Calculated properties

Calculations on InB3AsPSb2 [I2_12_12_1, orthorhombic] with MACE-MPA-0 (machine-learned potential) yield a formation energy of 0.2 eV/atom.
Calculations on CsCl-type CaO with revTPSS yield a formation energy of -2.6 eV/atom. Experiment gives CaO (cubic, Fm-3m) a formation enthalpy of -635.1 kJ/mol (298 K).
Calculations on CrCoF6 [R-3] with r2SCAN yield a formation energy of -2.6 eV/atom.
With RPA@r2SCAN, we obtain for V2WMo2 [R-3m] a formation energy of -0.1 eV/atom.
With MACE-MPA-0 (machine-learned potential), we obtain for Mg7CdS6Se2 [P3m1, trigonal] a formation energy of -1.3 eV/atom.
With r2SCAN, we obtain for NbScSr2O6 [C2/m, monoclinic] a formation energy of -3.5 eV/atom.
With PBEsol, we obtain for FeRhCu2 [P4/mmm] a formation energy of 0.1 eV/atom.
Calculations on TaP [I4_1md, tetragonal] with mBEEF yield a formation energy of -0.9 eV/atom.